First-principles data

LiPd₂Al₄ [R3̄m, no. 166] / DFT (r2SCAN) / width of the transparency window above the lowest plasmon 0.00 eV / width of the photon-energy range with indefinite permittivity 0.00 eV / chroma in the L*a*b* color space 39 / L* value 78 / a* value 27 / CIELAB b* 28
Rb₂Ba₂Pt [R3̄m, no. 166] / r2SCAN+rVV10 / width of the transparency window above the lowest plasmon 0.00 eV / width of the photon-energy range with indefinite permittivity 0.00 eV / chroma in the L*a*b* color space 29 / L* value 71 / a* value -4 / CIELAB b* 29
Li2H [R-3m] / DFT (r2SCAN) / width of the transparency window above the lowest plasmon 0.36 eV / width of the photon-energy range with indefinite permittivity 0.81 eV / chroma in the L*a*b* color space 49 / L* value 82 / a* value -16 / CIELAB b* 46
K₂Nb₂O₅ [P4/mmm, no. 123] / DFT (r2SCAN) / width of the transparency window above the lowest plasmon 1.19 eV / width of the photon-energy range with indefinite permittivity 0.76 eV / chroma in the L*a*b* color space 24 / L* value 57 / a* value 7 / CIELAB b* 24
LuCI [C2/m] / r2SCAN+rVV10 / width of the transparency window above the lowest plasmon 0.74 eV / width of the photon-energy range with indefinite permittivity 1.83 eV / chroma in the L*a*b* color space 21 / L* value 55 / a* value 17 / CIELAB b* 12
ScCl₂ [P3̄m1, no. 164] / r2SCAN+rVV10 / width of the transparency window above the lowest plasmon 3.03 eV / width of the photon-energy range with indefinite permittivity 1.90 eV / chroma in the L*a*b* color space 65 / L* value 62 / a* value 20 / CIELAB b* 62
Ba₃Ca₂Au₂Te₂ [R3̄m, no. 166] / r2SCAN+rVV10 / width of the transparency window above the lowest plasmon 0.00 eV / width of the photon-energy range with indefinite permittivity 0.00 eV / chroma in the L*a*b* color space 46 / L* value 57 / a* value 44 / CIELAB b* 15
Li₂YBi₂ [P3̄m1, no. 164] / r2SCAN+rVV10 / width of the transparency window above the lowest plasmon 0.00 eV / width of the photon-energy range with indefinite permittivity 0.00 eV / chroma in the L*a*b* color space 5 / L* value 64 / a* value -3 / CIELAB b* 4
NaTe₃ [Cmcm, no. 63] / r2SCAN+rVV10 / width of the transparency window above the lowest plasmon 0.43 eV / width of the photon-energy range with indefinite permittivity 3.64 eV / chroma in the L*a*b* color space 0.00 / L* value 86 / a* value 0.00 / CIELAB b* 0.00
Sr₂Cu₃O₅ [Immm, no. 71] / DFT (r2SCAN) / width of the transparency window above the lowest plasmon 0.57 eV / width of the photon-energy range with indefinite permittivity 2.39 eV / chroma in the L*a*b* color space 19 / L* value 66 / a* value -6 / CIELAB b* 18
TiHCl [Pmmn, no. 59] / DFT (r2SCAN) / width of the transparency window above the lowest plasmon 0.00 eV / width of the photon-energy range with indefinite permittivity 0.58 eV / chroma in the L*a*b* color space 6 / L* value 67 / a* value -5 / CIELAB b* -3
Cs₂PtAu [P3̄m1, no. 164] / r2SCAN+rVV10 / width of the transparency window above the lowest plasmon 0.00 eV / width of the photon-energy range with indefinite permittivity 1.94 eV / chroma in the L*a*b* color space 10 / L* value 64 / a* value 6 / CIELAB b* 8
ScZrN2 [R-3m] / DFT (r2SCAN) / width of the transparency window above the lowest plasmon 0.35 eV / width of the photon-energy range with indefinite permittivity 0.00 eV / chroma in the L*a*b* color space 71 / L* value 77 / a* value 23 / CIELAB b* 68
KNa₂Mg₂Sb₄ [P4/nmm, no. 129] / DFT (r2SCAN) / width of the transparency window above the lowest plasmon 0.45 eV / width of the photon-energy range with indefinite permittivity 1.13 eV / chroma in the L*a*b* color space 42 / L* value 69 / a* value 25 / CIELAB b* 34
Li₂CdSb [Fm3̄m, no. 225] / DFT (r2SCAN) / width of the transparency window above the lowest plasmon 0.00 eV / width of the photon-energy range with indefinite permittivity 0.00 eV / chroma in the L*a*b* color space 10 / L* value 79 / a* value -8 / CIELAB b* -6
LiPtIn₂ [Fm3̄m, no. 225] / DFT (r2SCAN) / width of the transparency window above the lowest plasmon 1.07 eV / width of the photon-energy range with indefinite permittivity 0.00 eV / chroma in the L*a*b* color space 7 / L* value 73 / a* value -6 / CIELAB b* -4